DFT results

When F at the Σ5 (310)[001] symmetric tilt grain boundary in bcc Mo (interstitial, 3.19 solute atoms per nm²) is calculated with PBEsol + Landauer transport (remark: the same calculation in r2SCAN missed its lab check on pure metals' clean boundaries), the increase in resistance-area product over the clean boundary is 0.305 fΩ m², the Sharvin-corrected specific resistance is 0.942 fΩ m², the mean electron reflectivity is 54.4 % and the specific Landauer conductance (per unit area) is 0.5776 ×10¹⁵ S/m².

When C at the Σ13 (320)[001] symmetric tilt grain boundary in fcc Cu (interstitial, 1.45 solute atoms per nm²) is calculated with r2SCAN + Landauer transport (remark: this method missed its lab check on pure metals' clean boundaries; may not be converged), the increase in resistance-area product over the clean boundary is 0.184 fΩ m², the Sharvin-corrected specific resistance is 0.301 fΩ m², the mean electron reflectivity is 26.0 % and the specific Landauer conductance (per unit area) is 0.8629 ×10¹⁵ S/m².

We ran r2SCAN + Landauer transport on O at the (10-13)[1-210] symmetric tilt grain boundary in hcp Ru (interstitial, 1.5 solute atoms per nm²) (remark: this method missed its lab check on pure metals' clean boundaries; may not be converged) and found that its increase in resistance-area product over the clean boundary is 0.058 fΩ m², its Sharvin-corrected specific resistance is 0.376 fΩ m², its mean electron reflectivity is 39.9 % and its specific Landauer conductance (per unit area) is 1.060 ×10¹⁵ S/m².

We ran PBEsol + Landauer transport on Ni at the Σ11 (113)[1-10] symmetric tilt grain boundary in fcc Rh (substituting for Rh, 1.19 solute atoms per nm²) (remark: the same calculation in r2SCAN missed its lab check on pure metals' clean boundaries; what a magnetic solute adds depends strongly on the functional; the functionals differ on the solute's moment; may not be converged; its magnetic state is unsure) and found that its increase in resistance-area product over the clean boundary is 0.016 fΩ m², its Sharvin-corrected specific resistance is 0.217 fΩ m², its mean electron reflectivity is 33.7 % and its specific Landauer conductance (per unit area) is 1.556 ×10¹⁵ S/m².

We ran PBEsol + Landauer transport on Cl solute at the 52.2° asymmetric Σ75 (3 -4 0)/(2 -11 10) boundary in NiAl (CsCl structure) (putative ground state, 3.25 solutes/nm²) (remark: the same calculation in r2SCAN missed its lab check on pure metals' clean boundaries; the solute changed the boundary's structure; a lower structure may exist; may not be converged) and found that its increase in resistance-area product over the clean boundary is 0.357 fΩ m², its Sharvin-corrected specific resistance is 1.05 fΩ m², its mean probability of electron backscattering into the (3 -4 0) grain for incidence from that grain is 51.8 %, its mean probability of electron backscattering into the (2 -11 10) grain for incidence from that grain is 52.1 % and its specific Landauer conductance (per unit area) is 0.4967 ×10¹⁵ S/m².